DFT (LDA) predicts that RuCu9Al2 [P-3m1] (at 7.5 GPa) has a N(E) within ~0.4 eV of EF of 0.458 states/eV per atom.
DFT-r2SCAN predicts that NaYIr5Ag5 [Cmm2, orthorhombic] has a N(E) within ~0.4 eV of EF of 0.573 states/eV per atom.
rev-vdW-DF2 predicts that CrTeO6 [Pmn21] has a N(E) within ~0.4 eV of EF of 0.332 states/eV per atom.
GFN1-xTB (tight binding) gives SnSi7C4Ge4 [P3m1, trigonal] (under biaxial strain of -1.6% in the (0001) plane) a N(E) within ~0.4 eV of EF of 0.118 states/eV per atom, a ΔE vs. the undeformed cell of 5.744 meV/atom and an average in-plane stress (tensile positive) of -3.205 GPa.